Relaxed structures from a DFT study of interstitial Mo in MgZnSe2 (P-4m2)

They can include metastable forms and reference structures, such as a clean host or a free molecule. Learned potentials proposed many of the starting structures, and made any amorphous part.

A periodic cell (Mg12MoSe24Zn12, charge +2, net moment 2 μB), relaxed in r2SCAN+rVV10:
49
Lattice="-4.0806 -8.1612 -5.8158 4.0806 -8.1612 5.8158 -8.1612 4.0806 5.8158" pbc="T T T"
Zn -6.186 -6.048 -2.915
Zn -2.008 -10.141 -2.809
Zn -2.16 -6.067 -2.823
Se -2.045 -12.254 -1.573
Se -6.249 -8.177 -1.52
Se -2.072 -8.106 -1.467
Se -6.13 -4.041 -1.506
Se -2.065 -4.049 -1.446
Mg -8.201 -4.021 -0.052
Mg -4.084 -12.203 -0.048
Mg -0.039 -12.248 0.013
Mg -4.135 -8.18 0.002
Mg -0.01 -8.123 0.034
Mg -4.114 -4.088 0.042
Mg -8.154 -7.853 0.203
Se 0.145 -2.006 1.448
Se -4.075 -10.204 1.502
Se 0.011 -10.187 1.51
Se -4.104 -6.135 1.519
Se -0.048 -6.088 1.542
Se -8.321 -2.016 1.528
Se -0.064 -14.276 1.571
Se -4.069 -2.001 1.606
Se -8.115 -5.89 1.675
Zn -6.114 -10.201 2.82
Zn -1.766 -2.032 2.81
Zn -2.029 -10.187 2.886
Zn -2.095 -6.163 2.897
Zn -6.392 -2.034 2.85
Zn 1.977 -10.205 2.959
Zn -6.045 -6.133 2.959
Se -6.158 -12.202 4.241
Mo -4.095 -2.026 4.244
Se -6.176 -8.195 4.257
Se -2.051 -8.165 4.305
Se 2.036 -8.123 4.259
Se -2.15 -4.038 4.283
Se -5.996 -0.02 4.341
Se -6.019 -4.039 4.359
Mg -8.175 -12.163 5.789
Mg -4.124 -8.177 5.771
Mg 0.006 -8.096 5.802
Mg -8.141 -0.022 5.804
Mg -4.064 -4.367 5.992
Se -4.095 -2.037 7.107
Se -0.021 -6.071 7.312
Se -4.079 -6.302 7.494
Zn -1.973 -6.097 8.744
Zn -6.159 -2.032 8.658

A periodic cell (Mg12MoSe24Zn12, charge +3, net moment 3 μB), relaxed in HSE06:
49
Lattice="-4.0806 -8.1612 -5.8158 4.0806 -8.1612 5.8158 -8.1612 4.0806 5.8158" pbc="T T T"
Zn -6.014 -6.151 -2.864
Zn -2.081 -6.217 -2.949
Se -6.176 -8.213 -1.571
Se -2.012 -12.247 -1.512
Se -2.022 -8.194 -1.513
Se -5.953 -3.987 -1.456
Se -2.152 -4.002 -1.542
Mg -4.112 -8.238 -0.094
Mg 0.004 -12.285 0.031
Mg -8.153 -4.069 0.041
Mg -0.016 -0.061 0.01
Mg -4.007 -4.442 0.257
Se -4.068 -2.086 1.292
Se -0.006 -14.324 1.504
Se -4.27 -10.232 1.464
Se -8.118 -6.147 1.482
Se -0.001 -6.121 1.464
Se 0.057 -2.079 1.496
Se -8.191 -2.039 1.544
Se 0.024 -10.201 1.643
Se -4.055 -6.414 1.68
Zn -2.314 -10.235 2.725
Zn -1.961 -2.068 2.828
Zn -1.946 -6.159 2.893
Zn -10.14 -6.138 2.878
Zn 1.99 -6.057 2.856
Zn -6.162 -2.081 2.872
Zn -6.234 -10.209 2.989
Zn -6.171 -6.182 2.951
Se -2.054 -4.104 4.209
Se -6.111 -0.052 4.245
Mo 0.032 -10.228 4.334
Se -1.856 -8.303 4.335
Se 1.913 -8.273 4.293
Se -6.096 -4.104 4.253
Se -6.126 -12.236 4.354
Se -6.115 -8.181 4.361
Mg -0.019 -4.063 5.722
Mg -4.042 -8.245 5.792
Mg -8.126 -4.062 5.781
Mg -4.061 -4.036 5.756
Mg -4.106 -0.051 5.828
Mg -8.142 0.014 5.771
Mg 0.048 -7.88 6.105
Se -3.86 -6.132 7.207
Se -4.126 -2.086 7.368
Se 0.069 -5.886 7.502
Zn -5.789 -6.12 8.523
Zn -1.988 -6.106 8.832

A periodic cell (Mg12MoSe24Zn12, charge +2, net moment 2 μB), relaxed in HSE06:
49
Lattice="-4.0806 -8.1612 -5.8158 4.0806 -8.1612 5.8158 -8.1612 4.0806 5.8158" pbc="T T T"
Zn -6.145 -6.203 -2.937
Zn -2.032 -10.477 -2.787
Zn -2.034 -5.847 -2.828
Se -5.935 -4.088 -1.694
Se -2.084 -8.176 -1.623
Se -6.17 -8.146 -1.48
Se -2.009 -3.921 -1.488
Se -2.078 -12.397 -1.442
Mg -7.857 -4.064 -0.165
Mg -4.138 -8.179 0.009
Mg -4.057 -4.061 0.016
Se -0.048 -10.184 1.414
Se 0.042 -14.407 1.486
Se -4.126 -10.205 1.548
Se -4.108 -6.119 1.483
Se -0.081 -6.085 1.456
Se -8.227 -6.002 1.514
Mo -10.205 -4.057 1.549
Se -8.2 -2.119 1.492
Se -4.088 -2.01 1.5
Se 0.064 -1.903 1.527
Zn -2.042 -10.136 2.85
Zn -6.101 -6.055 2.91
Zn -2.087 -6.109 2.902
Zn -6.089 -2.077 2.913
Zn -2.082 -1.977 2.923
Zn -6.127 -10.152 2.985
Se 1.805 -8.154 4.174
Se -2.038 -4.046 4.241
Se -6.149 -8.097 4.292
Se -2.125 -8.15 4.283
Se -6.091 -4.064 4.312
Se -6.122 -0.033 4.296
Se -6.114 -12.22 4.534
Mg 3.779 -8.167 5.613
Mg -8.156 -4.041 5.749
Mg -8.145 -8.198 5.819
Mg -4.132 -8.126 5.83
Mg -0.131 -8.117 5.832
Mg -4.035 -4.054 5.821
Mg -0.08 -4.074 5.848
Mg -8.111 0.065 5.831
Mg -4.127 0.003 5.859
Se -4.049 -6.087 7.37
Se -0.045 -6.096 7.38
Se -4.069 -2.036 7.388
Zn -6.175 -6.071 8.589
Zn -6.193 -2.063 8.611
Zn -2.045 -6.129 8.815

A periodic cell (Mg12MoSe24Zn12, charge +1, net moment 1 μB), relaxed in HSE06 with forces of up to 0.10 eV/Å left:
49
Lattice="-4.0806 -8.1612 -5.8158 4.0806 -8.1612 5.8158 -8.1612 4.0806 5.8158" pbc="T T T"
Zn -6.229 -6.105 -2.925
Zn -2.155 -6.101 -2.858
Zn -2.065 -10.155 -2.828
Se -2.072 -12.267 -1.572
Se -6.308 -8.173 -1.504
Se -2.1 -8.126 -1.461
Se -6.166 -4.072 -1.535
Se -2.083 -4.069 -1.479
Mg -0.054 -12.26 -0.009
Mg -4.195 -8.18 -0.023
Mg -0.01 -8.129 0.006
Mg -4.139 -4.08 0.01
Mg -8.209 -4.031 -0.033
Mg -8.164 -7.856 0.216
Se -0.082 -14.283 1.541
Se -4.107 -10.214 1.474
Se -0.027 -10.2 1.486
Se -4.15 -6.13 1.493
Se -0.072 -6.096 1.518
Se -8.288 -2.023 1.526
Se -4.095 -2.002 1.487
Se 0.065 -2.015 1.465
Se -8.142 -5.896 1.7
Zn -6.156 -10.205 2.803
Zn -1.927 -2.055 2.77
Zn -6.306 -2.001 2.828
Zn -2.066 -10.202 2.873
Zn 1.96 -10.213 2.933
Zn -2.133 -6.127 2.875
Zn -6.055 -6.084 3.011
Se 2.012 -8.118 4.229
Mo -4.125 -2.025 4.247
Se -6.169 -12.207 4.254
Se -6.178 -8.199 4.261
Se -2.085 -8.16 4.262
Se -2.183 -4.065 4.295
Se -6.012 -4.037 4.411
Se -6.002 0.004 4.407
Mg -0.055 -4.062 5.744
Mg -4.127 -8.182 5.773
Mg -0.028 -8.123 5.759
Mg 4.031 -8.112 5.776
Mg -8.161 -0.011 5.795
Mg -4.051 -4.35 5.993
Se -4.115 -2.031 7.095
Se -0.054 -6.097 7.281
Se -4.082 -6.303 7.49
Zn -6.149 -2.026 8.609
Zn -1.983 -6.142 8.778

A periodic cell (Mg12MoSe24Zn12), relaxed in HSE06:
49
Lattice="-4.0806 -8.1612 -5.8158 4.0806 -8.1612 5.8158 -8.1612 4.0806 5.8158" pbc="T T T"
Zn -6.105 -6.208 -2.964
Zn -2.023 -10.307 -2.808
Zn -2.049 -6.041 -2.813
Se -5.989 -4.107 -1.659
Se -2.048 -12.31 -1.499
Se -6.148 -8.165 -1.49
Se -2.02 -4.025 -1.526
Se -2.072 -8.183 -1.445
Mg -7.943 -4.081 -0.121
Mg -4.117 -8.168 0.032
Mg -8.177 -8.117 0.047
Mg -4.063 -4.081 0.002
Se -0.018 -14.418 1.442
Se -0.014 -10.227 1.438
Se -4.086 -6.111 1.532
Se -0.025 -6.084 1.478
Se -8.122 -6.017 1.496
Se -8.137 -2.136 1.483
Se -4.073 -2.037 1.513
Se -0.002 -1.95 1.475
Se -4.119 -10.214 1.557
Mo -10.197 -4.09 1.565
Zn -2.024 -10.177 2.858
Zn -6.117 -6.068 2.927
Zn -2.042 -6.104 2.906
Zn -6.118 -2.08 2.89
Zn -2.022 -1.994 2.889
Zn -6.119 -10.212 3.013
Se 1.896 -8.176 4.168
Se -2.07 -8.158 4.276
Se -6.11 -8.132 4.31
Se -6.087 -4.063 4.337
Se -2.03 -4.053 4.278
Se -6.102 -0.028 4.303
Se -6.103 -12.244 4.467
Mg 3.887 -8.195 5.658
Mg -8.145 -8.244 5.814
Mg -4.082 -8.203 5.843
Mg -0.049 -8.155 5.818
Mg -8.159 -4.063 5.792
Mg -4.036 -4.069 5.841
Mg -0.021 -4.079 5.835
Mg -8.134 0.063 5.81
Se -4.034 -6.13 7.348
Se -0.034 -6.122 7.354
Se -4.044 -2.025 7.368
Zn -6.142 -6.134 8.619
Zn -6.146 -2.04 8.645
Zn -2.031 -6.109 8.818

A periodic cell (Mg12MoSe24Zn12, charge +4, net moment 2 μB), relaxed in HSE06:
49
Lattice="-4.0806 -8.1612 -5.8158 4.0806 -8.1612 5.8158 -8.1612 4.0806 5.8158" pbc="T T T"
Zn -2.064 -10.199 -2.895
Zn -6.501 -6.154 -2.661
Zn -2.027 -6.13 -2.67
Se -2.111 -12.24 -1.561
Se -6.106 -8.212 -1.559
Se -6.028 -4.084 -1.57
Se -2.052 -8.196 -1.505
Se -2.008 -4.056 -1.514
Mg -0.228 -12.067 0.014
Mg -8.085 -8.179 0.022
Mg -4.101 -8.157 -0.011
Mg -7.947 -4.241 0.01
Mg -4.019 -4.143 0.009
Mg -0.01 -4.12 0.039
Mg -0.178 -0.207 -0.021
Mg -0.063 -8.132 0.057
Se 0.098 -14.303 1.439
Se -8.238 -2.015 1.432
Se -4.054 -10.194 1.504
Se -4.035 -6.158 1.536
Se -0.005 -6.119 1.536
Se -4.063 -2.054 1.457
Se 0.015 -2.095 1.541
Se -0.019 -10.161 1.558
Se -8.151 -6.17 1.576
Zn -6.126 -10.204 2.658
Zn -6.067 -5.734 2.664
Zn -2.057 -10.163 2.91
Zn 1.984 -10.204 2.931
Zn -1.994 -6.089 2.931
Zn 2 -6.112 2.906
Zn -2.04 -2.091 2.857
Zn -5.665 -2.046 3.202
Se 2.003 -8.155 4.248
Se -2.011 -8.145 4.27
Se -2.092 -4.067 4.278
Se -6.088 -12.162 4.378
Se -6.155 -8.247 4.378
Se -6.157 -4.071 4.369
Se -6.098 0.005 4.359
Mo -6.118 -10.202 5.811
Mg 0.009 -8.166 5.78
Mg -3.934 -7.935 5.787
Mg -4.057 -4.06 5.83
Mg -0.062 -4.019 5.751
Se -0.009 -6.084 7.265
Se -4.13 -2.036 7.342
Se -4.111 -6.051 7.401
Zn -2.028 -6.506 8.456

A periodic cell (Mg12MoSe24Zn12, charge +6), relaxed in HSE06:
49
Lattice="-4.0806 -8.1612 -5.8158 4.0806 -8.1612 5.8158 -8.1612 4.0806 5.8158" pbc="T T T"
Zn -2.055 -10.216 -2.916
Zn -6.597 -6.178 -2.633
Zn -2.008 -6.135 -2.507
Se -2.129 -12.244 -1.575
Se -6.103 -8.224 -1.582
Se -5.988 -4.108 -1.604
Se -2.058 -8.238 -1.502
Se -1.994 -4.028 -1.509
Mg -0.23 -0.315 -0.059
Mg -0.335 -12.025 0.049
Mg -8.066 -8.17 0.012
Mg -4.124 -8.14 -0.018
Mg -7.839 -4.3 0.016
Mg -4.005 -4.16 0.029
Mg -0.072 -8.127 0.073
Mg 0.005 -4.138 0.055
Se 0.195 -14.348 1.401
Se -4.085 -2.058 1.44
Se -8.295 -1.97 1.363
Se -4.005 -10.19 1.494
Se -4.04 -6.174 1.55
Se -0.02 -6.126 1.545
Se -0.015 -10.157 1.576
Se -8.132 -6.175 1.597
Se 0.017 -2.111 1.557
Zn -6.116 -10.2 2.48
Zn -6.047 -5.636 2.639
Zn -2.065 -2.098 2.838
Zn -2.041 -10.165 2.941
Zn 1.983 -10.195 2.923
Zn -2.001 -6.07 2.93
Zn 1.96 -6.116 2.918
Zn -5.561 -2.051 3.279
Se 1.985 -8.154 4.238
Se -2.008 -8.142 4.26
Se -2.117 -4.057 4.269
Se -6.056 -12.076 4.426
Se -6.204 -8.33 4.423
Se -6.167 -4.063 4.399
Se -6.093 -0.002 4.378
Mg -3.911 -7.782 5.728
Mg -0.092 -4.009 5.723
Mo -6.104 -10.202 5.818
Mg 0.002 -8.163 5.788
Mg -4.054 -4.042 5.838
Se -0.022 -6.063 7.243
Se -4.098 -6.02 7.438
Se -4.167 -2.017 7.357
Zn -2.011 -6.627 8.398

A periodic cell (Mg12MoSe24Zn12, charge +5, net moment 1 μB), relaxed in HSE06 with forces of up to 0.13 eV/Å left:
49
Lattice="-4.0806 -8.1612 -5.8158 4.0806 -8.1612 5.8158 -8.1612 4.0806 5.8158" pbc="T T T"
Zn -2.061 -10.214 -2.908
Zn -6.56 -6.163 -2.627
Zn -2.028 -6.133 -2.611
Se -2.129 -12.24 -1.561
Se -6.105 -8.222 -1.569
Se -6.009 -4.092 -1.578
Se -2.059 -8.213 -1.516
Se -2.003 -4.046 -1.528
Mg -0.279 -12.044 0.027
Mg -8.073 -8.179 0.023
Mg -4.113 -8.148 -0.015
Mg -7.901 -4.262 0.017
Mg -4.008 -4.153 0.014
Mg -0.008 -4.137 0.039
Mg -0.208 -0.254 -0.031
Mg -0.071 -8.125 0.058
Se 0.133 -14.318 1.406
Se -4.065 -2.058 1.447
Se -8.27 -1.993 1.39
Se -4.034 -10.188 1.51
Se -4.031 -6.164 1.54
Se -0.011 -6.123 1.54
Se 0.021 -2.112 1.538
Se -0.019 -10.153 1.56
Se -8.142 -6.174 1.583
Zn -6.122 -10.198 2.588
Zn -6.055 -5.676 2.635
Zn -2.041 -2.098 2.844
Zn -2.044 -10.163 2.927
Zn 1.981 -10.194 2.921
Zn -1.993 -6.082 2.935
Zn 1.977 -6.11 2.918
Zn -5.589 -2.056 3.249
Se 1.994 -8.154 4.244
Se -2.006 -8.145 4.269
Se -2.106 -4.061 4.274
Se -6.078 -12.119 4.411
Se -6.174 -8.279 4.409
Se -6.16 -4.073 4.383
Se -6.092 -0.007 4.368
Mg -0.083 -4.011 5.744
Mo -6.116 -10.198 5.812
Mg 0.009 -8.164 5.784
Mg -3.919 -7.864 5.764
Mg -4.054 -4.052 5.838
Se -0.011 -6.075 7.259
Se -4.102 -6.033 7.42
Se -4.146 -2.028 7.36
Zn -2.018 -6.585 8.419

A periodic cell (Mg12MoSe24Zn12, charge -2, net moment 2 μB), relaxed in HSE06 with forces of up to 0.13 eV/Å left:
49
Lattice="-4.0806 -8.1612 -5.8158 4.0806 -8.1612 5.8158 -8.1612 4.0806 5.8158" pbc="T T T"
Mg -4.106 -8.177 -5.687
Se -4.069 -6.22 -4.139
Zn -2.079 -10.285 -2.942
Zn -2.049 -6.175 -2.842
Se -6.252 -8.006 -1.688
Se -2.09 -12.289 -1.571
Se -2.09 -8.297 -1.441
Se -2.046 -4.165 -1.393
Se -6.141 -4.049 -1.275
Mg -4.305 -8.115 -0.148
Mg 0.005 -12.426 0.066
Mg -8.191 -4.118 0.102
Mg -4.102 -4.11 0.122
Mg 0.001 -4.144 0.103
Mo -1.99 -10.505 0.571
Se 0.562 -10.241 1.226
Se -4.495 -10.144 1.252
Se -8.183 -6.213 1.541
Se -4.119 -6.203 1.546
Se -0.071 -6.203 1.581
Se -8.175 -2.06 1.613
Se -0.079 -2.095 1.577
Se -4.057 -2.048 1.58
Zn -2.026 -12.647 2.034
Zn -6.153 -6.201 2.944
Zn 1.971 -6.236 2.947
Zn -6.089 -2.051 2.934
Zn -6.187 -10.331 2.958
Zn -2.12 -6.197 2.965
Zn 2.093 -10.27 3.078
Zn -2.025 -10.132 3.064
Zn -2.083 -1.996 3.104
Se -6.147 -8.272 4.292
Se -2.111 -4.151 4.307
Se -6.12 -4.106 4.268
Se -6.158 -12.316 4.4
Se 2.007 -8.204 4.425
Se -6.129 -0.066 4.401
Se -2.089 -8.114 4.484
Mg -8.151 -4.111 5.82
Mg -3.982 -0.111 5.815
Mg -4.186 -8.17 5.92
Mg -4.127 -4.181 5.873
Mg -0.07 -4.181 5.861
Mg -0.03 -8.121 5.966
Se -4.177 -2.135 7.386
Se -4.036 -6.164 7.481
Se 0.02 -6.126 7.461
Zn -1.974 -6.192 8.802

A periodic cell (Mg12MoSe24Zn12, charge +1, net moment 3 μB), relaxed in HSE06 with forces of up to 0.19 eV/Å left:
49
Lattice="-4.0806 -8.1612 -5.8158 4.0806 -8.1612 5.8158 -8.1612 4.0806 5.8158" pbc="T T T"
Zn -6.262 -6.123 -2.951
Zn -2.169 -6.135 -2.871
Zn -1.988 -10.174 -2.81
Se -6.326 -8.242 -1.586
Se -6.166 -4.089 -1.573
Se -2.131 -12.21 -1.456
Se -2.087 -8.139 -1.452
Se -2.017 -4.1 -1.523
Mg -4.104 -4.138 -0.097
Mg -4.216 -8.196 -0.046
Mg -0.002 -8.108 0.034
Mg -8.163 -4.119 -0.022
Mg -0.074 -12.235 0.051
Mg -8.163 -8.078 0.246
Se -4.019 -2.041 1.318
Se 0.196 -2.052 1.407
Se -8.368 -2.041 1.43
Se -0.1 -14.297 1.548
Se -4.161 -10.176 1.525
Se -0.028 -10.171 1.525
Se -4.151 -6.135 1.462
Se -0.042 -6.088 1.572
Se -8.106 -6.014 1.657
Zn -1.807 -2.048 2.633
Zn -6.436 -2.045 2.737
Zn -2.088 -10.186 2.873
Zn 1.989 -10.207 2.933
Zn -2.147 -6.104 2.865
Zn -6.12 -10.168 3.008
Zn -6.051 -6.096 2.996
Zn 1.986 -6.083 2.977
Mo -4.195 -2.033 3.922
Se -2.256 -3.988 4.235
Se -6.124 -12.245 4.315
Se 2.023 -8.153 4.289
Se -2.109 -8.134 4.251
Se -5.98 -0.011 4.347
Se -6.176 -8.124 4.364
Se -6.022 -4.04 4.391
Mg -0.048 -8.101 5.723
Mg -8.18 -12.199 5.787
Mg -4.109 -8.108 5.804
Mg -0.157 -4.003 5.78
Mg -8.113 -0.069 5.771
Mg -4.1 -4.114 6.078
Se -0.086 -6.084 7.257
Se -4.074 -6.195 7.457
Se -4.099 -2.006 7.482
Zn -2 -6.116 8.768

A periodic cell (Mg12MoSe24Zn12, charge -1, net moment 1 μB), relaxed in HSE06:
49
Lattice="-4.0806 -8.1612 -5.8158 4.0806 -8.1612 5.8158 -8.1612 4.0806 5.8158" pbc="T T T"
Mg -4.113 -8.178 -5.694
Se -4.094 -6.206 -4.14
Zn -2.07 -10.266 -2.952
Zn -2.062 -6.166 -2.827
Se -6.246 -8.026 -1.668
Se -2.067 -12.25 -1.514
Se -2.071 -8.301 -1.413
Se -2.054 -4.146 -1.406
Se -6.144 -4.1 -1.278
Mg -4.31 -8.123 -0.141
Mg -8.205 -4.116 0.105
Mg -4.093 -4.116 0.127
Mg -0.002 -4.117 0.09
Mo -2.021 -10.529 0.627
Se -4.475 -10.195 1.266
Se 0.437 -10.219 1.292
Se -8.179 -6.203 1.548
Se -4.116 -6.217 1.541
Se -0.046 -6.167 1.588
Se -8.19 -2.068 1.62
Se -4.07 -2.058 1.578
Se -0.069 -2.084 1.584
Zn -2.047 -12.741 2.052
Zn -6.146 -6.178 2.934
Zn -2.115 -6.21 2.942
Zn -6.1 -2.04 2.934
Zn -6.21 -10.308 2.983
Zn 1.992 -6.212 2.956
Zn 2.124 -10.259 3.067
Zn -2.046 -10.217 3.127
Zn -2.085 -1.991 3.082
Se -6.102 -8.245 4.292
Se -2.131 -4.156 4.273
Se -6.097 -4.099 4.27
Se -6.161 -12.302 4.394
Se 2.012 -8.195 4.403
Se -2.06 -8.148 4.437
Se -6.141 -0.05 4.385
Mg -0.138 -4.241 5.82
Mg -8.103 -4.047 5.804
Mg -4.006 -0.081 5.801
Mg -8.085 -8.361 5.874
Mg -4.13 -8.193 5.909
Mg -0.017 -8.15 5.949
Mg -4.11 -4.147 5.871
Se -4.047 -6.158 7.435
Se 0.005 -6.14 7.446
Se -4.16 -2.098 7.385
Zn -2 -6.175 8.8

A periodic cell (Mg12MoSe24Zn12, charge -1, net moment 3 μB), relaxed in HSE06:
49
Lattice="-4.0806 -8.1612 -5.8158 4.0806 -8.1612 5.8158 -8.1612 4.0806 5.8158" pbc="T T T"
Mg -4.115 -8.179 -5.686
Zn -2.071 -10.277 -2.909
Zn -2.073 -6.155 -2.825
Se -6.257 -8.014 -1.684
Se -2.075 -12.29 -1.509
Se -2.073 -8.288 -1.401
Se -2.05 -4.139 -1.402
Se -6.146 -4.107 -1.241
Mg -4.333 -8.15 -0.153
Mg -8.217 -4.123 0.123
Mg -4.082 -4.131 0.137
Mg 0.004 -4.12 0.095
Mo -2.02 -10.451 0.723
Se -4.525 -10.267 1.202
Se 0.487 -10.27 1.238
Se -4.12 -6.248 1.527
Se -8.192 -6.211 1.566
Se -0.053 -6.19 1.574
Se -8.198 -2.067 1.627
Se -4.071 -2.058 1.568
Se -0.057 -2.087 1.597
Se -0.018 -14.34 1.658
Zn -2.041 -12.728 2.102
Zn -6.144 -6.177 2.926
Zn -2.123 -6.231 2.926
Zn 1.984 -6.217 2.941
Zn -6.098 -2.028 2.925
Zn -6.206 -10.312 2.969
Zn 2.117 -10.253 3.066
Zn -2.09 -1.983 3.071
Zn -2.046 -10.176 3.215
Se -2.157 -4.164 4.226
Se -6.079 -8.255 4.266
Se -6.081 -4.094 4.252
Se -6.164 -12.293 4.399
Se 2.015 -8.195 4.4
Se -6.139 -0.04 4.378
Se -2.057 -8.096 4.506
Mg -0.153 -4.268 5.742
Mg -8.09 -8.369 5.805
Mg -8.075 -4.059 5.785
Mg -4.007 -0.08 5.801
Mg -4.145 -8.179 5.934
Mg -4.1 -4.149 5.868
Mg 0.007 -8.134 5.969
Se 0.028 -6.105 7.441
Se -4.166 -2.101 7.382
Se -4.038 -6.143 7.456
Zn -1.981 -6.16 8.799

A periodic cell (Mg12MoSe24Zn12, charge +5, net moment 1 μB), relaxed in DD-RSH-CAM with forces of up to 0.16 eV/Å left:
49
Lattice="-4.0806 -8.1612 -5.8158 4.0806 -8.1612 5.8158 -8.1612 4.0806 5.8158" pbc="T T T"
Zn -2.061 -10.216 -2.907
Zn -6.547 -6.164 -2.634
Zn -2.027 -6.133 -2.597
Se -6.105 -8.226 -1.553
Se -6.005 -4.091 -1.563
Se -2.131 -12.243 -1.548
Se -2.058 -8.219 -1.498
Se -2.001 -4.041 -1.509
Mg -0.285 -12.04 0.027
Mg -8.075 -8.179 0.023
Mg -4.111 -8.151 -0.015
Mg -7.897 -4.263 0.016
Mg -4.005 -4.15 0.017
Mg -0.005 -4.136 0.038
Mg -0.213 -0.259 -0.031
Mg -0.071 -8.126 0.059
Se 0.134 -14.317 1.391
Se -4.076 -2.057 1.436
Se -8.272 -1.991 1.374
Se -4.029 -10.19 1.492
Se -0.017 -10.152 1.547
Se -4.029 -6.166 1.522
Se -0.014 -6.123 1.522
Se 0.021 -2.114 1.525
Se -8.142 -6.175 1.567
Zn -6.122 -10.199 2.575
Zn -6.054 -5.687 2.641
Zn -2.043 -2.099 2.843
Zn -2.042 -10.163 2.927
Zn 1.98 -10.192 2.923
Zn -1.994 -6.082 2.933
Zn 1.975 -6.11 2.913
Zn -5.598 -2.055 3.255
Se 1.993 -8.15 4.258
Se -2.005 -8.145 4.285
Se -2.109 -4.061 4.29
Se -6.077 -12.119 4.427
Se -6.177 -8.28 4.423
Se -6.162 -4.082 4.399
Se -6.092 0.006 4.383
Mg -0.084 -4.012 5.743
Mo -6.117 -10.198 5.811
Mg 0.01 -8.164 5.786
Mg -3.919 -7.857 5.762
Mg -4.058 -4.054 5.838
Se 0 -6.074 7.242
Se -4.151 -2.029 7.339
Se -4.104 -6.032 7.408
Zn -2.013 -6.573 8.42

A periodic cell (Mg12MoSe24Zn12, charge +4, net moment 2 μB), relaxed in DD-RSH-CAM with forces of up to 0.13 eV/Å left:
49
Lattice="-4.0806 -8.1612 -5.8158 4.0806 -8.1612 5.8158 -8.1612 4.0806 5.8158" pbc="T T T"
Zn -2.064 -10.201 -2.895
Zn -6.489 -6.155 -2.669
Zn -2.027 -6.13 -2.66
Se -6.024 -4.084 -1.555
Se -2.113 -12.242 -1.548
Se -6.106 -8.214 -1.544
Se -2.051 -8.201 -1.489
Se -2.006 -4.052 -1.497
Mg -0.233 -12.064 0.014
Mg -8.087 -8.179 0.021
Mg -4.1 -8.159 -0.011
Mg -7.942 -4.244 0.01
Mg -4.018 -4.14 0.011
Mg -0.007 -4.12 0.038
Mg -0.181 -0.211 -0.021
Mg -0.062 -8.133 0.057
Se 0.095 -14.303 1.426
Se -4.072 -2.054 1.446
Se -8.236 -2.014 1.419
Se -4.049 -10.195 1.487
Se -0.018 -10.161 1.545
Se -4.035 -6.159 1.52
Se -0.007 -6.119 1.519
Se 0.014 -2.097 1.528
Se -8.151 -6.172 1.561
Zn -6.126 -10.204 2.648
Zn -6.066 -5.747 2.671
Zn -2.055 -10.164 2.911
Zn 1.984 -10.202 2.932
Zn -1.995 -6.089 2.93
Zn 1.998 -6.112 2.903
Zn -2.042 -2.092 2.857
Zn -5.677 -2.045 3.203
Se 2.002 -8.153 4.262
Se -2.01 -8.145 4.285
Se -2.095 -4.067 4.293
Se -6.088 -12.163 4.391
Se -6.156 -8.246 4.39
Se -6.159 -4.078 4.383
Se -6.097 0.014 4.371
Mo -6.118 -10.202 5.812
Mg 0.01 -8.167 5.782
Mg -3.932 -7.929 5.787
Mg -4.06 -4.062 5.829
Mg -0.063 -4.02 5.75
Se -0.002 -6.083 7.25
Se -4.134 -2.036 7.323
Se -4.111 -6.049 7.388
Zn -2.025 -6.492 8.461

A periodic cell (Mg12MoSe24Zn12, charge +3, net moment 3 μB), relaxed in DD-RSH-CAM:
49
Lattice="-4.0806 -8.1612 -5.8158 4.0806 -8.1612 5.8158 -8.1612 4.0806 5.8158" pbc="T T T"
Zn -2.08 -6.213 -2.947
Zn -6.011 -6.142 -2.86
Se -6.179 -8.208 -1.559
Se -2.009 -12.247 -1.495
Se -2.02 -8.193 -1.497
Se -2.153 -3.996 -1.53
Se -5.952 -3.977 -1.442
Mg -4.116 -8.237 -0.098
Mg 0.003 -12.281 0.04
Mg -8.154 -4.068 0.04
Mg -0.015 -0.061 0.011
Mg -4.007 -4.444 0.26
Se -4.067 -2.084 1.284
Se -4.287 -10.231 1.438
Se -0.004 -6.12 1.448
Se -0.006 -14.325 1.489
Se -8.116 -6.146 1.464
Se 0.056 -2.079 1.482
Se -8.188 -2.04 1.531
Se 0.023 -10.202 1.65
Se -4.056 -6.417 1.667
Zn -2.33 -10.236 2.712
Zn -1.96 -2.067 2.832
Zn -1.945 -6.168 2.896
Zn -10.139 -6.138 2.877
Zn 1.987 -6.062 2.861
Zn -6.161 -2.084 2.877
Zn -6.24 -10.206 2.988
Zn -6.172 -6.184 2.952
Se -2.053 -4.108 4.218
Mo 0.034 -10.229 4.345
Se -1.853 -8.313 4.347
Se 1.914 -8.282 4.305
Se -6.099 -4.107 4.273
Se -6.112 -0.051 4.259
Se -6.127 -12.233 4.368
Se -6.117 -8.18 4.38
Mg -0.021 -4.063 5.718
Mg -4.038 -8.248 5.789
Mg -8.128 -4.068 5.79
Mg -4.057 -4.035 5.752
Mg -4.107 -0.052 5.827
Mg -8.142 0.013 5.771
Mg 0.049 -7.876 6.106
Se -3.842 -6.133 7.178
Se -4.132 -2.086 7.352
Se 0.073 -5.882 7.487
Zn -5.773 -6.121 8.508
Zn -1.985 -6.103 8.831
